Calculated properties

| compound | symmetry | case | functional | remark | formation energy from the elements [eV/atom] |
|---|---|---|---|---|---|
| tetragonal WMoGe2Si2 | P4mm | 2/2 SL | PET-OMAD-S (machine-learned potential) | - | -0.3 |
| Zr4CN3 | C2/m | - | PET-OMAD-S (machine-learned potential) | - | -1.8 |
| orthorhombic GaInPAs | Pmm2 | - | SCAN | doubtful: it includes the strain energy of another functional's geometry | -0.3 |
| trigonal Al2LiNaS4 | P3m1 | 1/1 SL | GGA-PBEsol | doubtful: it includes the strain energy of another functional's geometry | -1.0 |
| monoclinic ZrHfLaRbO6 | Cm | 1/1 SL | GGA-PBE | - | -3.2 |
| hexagonal Pt2SrBaAs2 | P-6m2 | 4/4 SL | GGA-PBE | doubtful: it includes the strain energy of another functional's geometry | -0.9 |
| monoclinic AlGaSbAs | Pm | 3/3 SL | GGA-PBE | - | -0.3 |
| orthorhombic Sn2SSe | Pmn21 | - | MS2 | doubtful: it includes the strain energy of another functional's geometry | -0.4 |
| orthorhombic scandium tantalate (ScTaO4) | Cmmm | - | SevenNet-l3i5+D3(BJ) (machine-learned potential) | - | -3.2 |
| SrMgF4 | P4/mmm | - | PBEsol+D3(BJ) | doubtful: it includes the strain energy of another functional's geometry | -3.8 |
| trigonal MoHfCN | P3m1 | 3/3 SL | PET-OMAD-S (machine-learned potential) | - | -0.6 |
| tantalum diselenide (TaSe2) | - | free-standing 2D crystal | GGA-PBEsol | doubtful: it includes the strain energy of another functional's geometry | -0.8 |
| trigonal TiHfCN | P3m1 | 1/1 SL | SCAN | doubtful: it includes the strain energy of another functional's geometry | -1.3 |
| trigonal Mo4S3Se4Te | P3m1 | - | r²SCAN | doubtful: it includes the strain energy of another functional's geometry | -0.7 |
| hexagonal MoWS4 | P-6m2 | - | GGA-PBE | doubtful: it includes the strain energy of another functional's geometry | -0.9 |
| orthorhombic VTiSi2 | Immm | - | GGA-PBE | doubtful: it includes the strain energy of another functional's geometry | -0.4 |